compound	case	functional	remark	result
isolated slab with 12 metal-atom layers built from bulk P42/nmc Hf0.5Zr0.5O2 in the (100) orientation	pristine surface, alternating planes of hafnium and zirconium, indexed using lattice parameters 3.6, 3.6 and 5.2 Å	r2SCAN on r2SCAN+rVV10 geometries	not checked against measurements; it may have no barrier to the lower form; only metastable	surface energy γ (mean of both faces) 1.53 J m-2; total energy relative to the bulk m-phase (P21/c) 408.4 meV per cation; absolute vacuum-level difference between the two surfaces 0.84 eV
slab model of the orthorhombic Pca21 HfO2 (011) surface (free-standing, 6 cation layers)	polar axis along c, 3 H2O adsorbed on each surface and 1 H⁺ transferred from the positive to the negative surface per 37 Å² cell	r2SCAN on r2SCAN+rVV10 geometries	not checked against measurements	surface energy γ (mean of both faces, relative to the crystal and free H2O at 0 K) -0.16 J m-2; E_rel w.r.t. monoclinic P21/c bulk and H2O(g) at 0 K 0.0 meV per cation; bulk energy difference ΔE, parent phase minus monoclinic (P21/c) phase 61.7 meV per cation; H2O uptake energy per cell with respect to the clean slab (negative values favor uptake) -9.834 eV
a free-standing (001) film of 12 cation layers cut from polar orthorhombic (Pca21) ZrO2	polar axis c, 1×2 cell, with 1 × (O²⁻ added on the positive face and O²⁻ taken off on the negative face) per 53 Å² cell	one-shot HSE06 on r2SCAN+rVV10 orbitals and geometries	not checked against measurements	surface energy γ (mean of both faces) 1.76 J m-2; total energy relative to the bulk m-phase (P21/c) 307.3 meV per cation; bulk energy difference ΔE, parent phase minus monoclinic (P21/c) phase 62.4 meV per cation